Calculated properties

When Ti on the Y site (Ti(Y)) (5-fold site) in La2Y2Sc2O9 (Cm) (site fraction 1/4) is calculated with r²SCAN+D3(BJ), the total magnetic moment per cell is 1 Bohr magnetons and the maximum spin magnetic moment on a single atom is 0.079 Bohr magnetons.
When Cd3Zn5Se4Te4 (R3m) is calculated with HSE12s, the computed largest energy gap near the Fermi level is 1.017 eV and the computed gap between the highest occupied and lowest unoccupied levels is 1.017 eV.
When the (001) surface of GdRu2B2 (Fddd) (4.9 Å film) is calculated with PBEsol+U+SOC, the net spin moment is 1.40 Bohr magnetons per atom.
We ran evGW0@r²SCAN on a neutral Se vacancy defect (v(Se)) (next to 1 Hg and 3 Zn) in ordered Hg0.5Zn0.5Se (Pmn2_1) (simulation box of 32 atoms) and found that its computed largest energy gap near the Fermi level is 1.226 eV and its computed gap between the highest occupied and lowest unoccupied levels is 1.226 eV.
We ran PBEsol on the (001) facet of Ag2Cu3Al2 (C2/m) (20.8 Å thick film) and found that its surface energy per unit area is 1.26 J m⁻².
We ran HSE06 on a neutral Cu-on-P antisite in SrCuP (P-6m2) (24-atom cell) and found that its D(E) averaged from about 0.4 eV below to about 0.4 eV above EF is 0.274 states/eV per atom.
When the (10-10) surface of Hf6ZrTi2 (P6/mmm) (12.6 Å film) is calculated with PBEsol, the E_vac − EF is 3.46 eV.
We ran PBEsol on a neutral Nb vacancy in TiTaNb2Co8 (P-4m2) (24-atom cell, from the pure elements) and found that its formation energy is 2.78 eV.
When the (101) facet of tetragonal rutile VO2 (7.2 Å thick film) is calculated with WC, the D(E) averaged from about 0.2 eV below to about 0.2 eV above EF is 0.254 states/eV per atom, the spin polarization around the Fermi energy is 95.72 % and the maximum spin magnetic moment on a single atom is 1.633 Bohr magnetons.
We ran EV93 on the (11-20) facet of KNaHg2Br6 (R-3) (10.7 Å thick film) and found that its computed minimum direct band gap is 2.830 eV.
When Ca on the Y site (Ca(Y)) in YAg2Si2 (I4/mmm) (site fraction 1/5) is calculated with PET-OMat-S (machine-learned potential), the substitutional energy is 0.59 eV.
When the (100) facet of GaAlNAs (Pmn2_1) (8.7 Å thick film) is calculated with r²SCAN+D4, the surface energy per unit area is 0.82 J m⁻².
When Zr4Cu4SiGe3As4 (I-42m) is calculated with r²SCAN, the volume per atom is 16.5 Å3/atom.
We ran r²SCAN on the (110) facet of Ti5In4 (I4/mmm) (14.3 Å thick film) and found that its surface energy per unit area is 1.69 J m⁻².
We ran PBEsol on Ba2As (I4/mmm) and found that its formation energy is -0.89 eV atom⁻¹.
We ran r²SCAN on Cu on the Ni site (Cu(Ni)) in Ru3Ni (P-6m2) (site fraction 1/9) and found that its lattice parameter a is 2.679 Å, its lattice constant c is 8.311 Å, its average distance from the dopant site to its 12 nearest neighbors is 2.639 Å and its lattice volume change on a per-atom basis is 0.256 %.
We ran rVV10 on a neutral O vacancy (next to 4 Mg) in Mg3Sn2ZnO6 (Pm) (24-atom cell, from the pure elements) and found that its formation energy is 5.75 eV.
We ran r²SCAN on Hf2TiN3 (P2_1/m) and found that its lattice parameter a is 5.443 Å, its cell length b is 3.151 Å, its lattice constant c is 7.681 Å, its ρ is 11.27 g cm⁻³, its mean nearest-neighbour (NN) spacing is 2.189 Å and its conventional unit-cell parameter β is 90.17 °.
We ran HSE06 on Y7AuO12 (P1) (intermediate pair configuration) and found that its computed largest energy gap near the Fermi level is 3.382 eV and its computed gap between the highest occupied and lowest unoccupied levels is 3.382 eV.
We ran r²SCAN on HfMoWO9 (P4mm) and found that its volume per atom is 14.8 Å3/atom.
When Ta4CN3 (P-6m2) is calculated with HSE06, the D(E) averaged from about 0.4 eV below to about 0.4 eV above EF is 0.288 states/eV per atom.
We ran r²SCAN on the (010) facet of TbTaO4 (C2/c) (10.9 Å thick film) (remark: doubtful: the cell isn't fully relaxed) and found that its surface energy per unit area is 1.35 J m⁻².
We ran r²SCAN on the (10-10) facet of Zr6CuTe2 (P-62m) (13.1 Å thick film) and found that its D(E) averaged from about 0.2 eV below to about 0.2 eV above EF is 1.121 states/eV per atom.
When CoNi4Cu2 (C2/m) is calculated with PBEsol, the net spin moment is 0.52 Bohr magnetons per atom.